Computed values

Formula & Theory & Length of the Y-F bond to the dissociating ligand before dissociation [Å] & Total Mayer-Wiberg bond order to the leaving ligand & Reciprocal of the compliance constant of the bond that breaks [N/m] & sum of Bader atomic charges over the leaving ligand in the reactant [e] & D$_{e}$ to unrelaxed fragments [kJ mol⁻¹] \\
\hline
gas-phase reaction YFCl2 → YCl2 + F & PBE0-D3(BJ) & 1.962 & 0.81 & 327 & -0.75 & 649 \\